DFT results

formula	space group	functional	minimum interatomic distance [Å]
TiIrSi2	P2_1/m	DFT (PBEsol)	2.423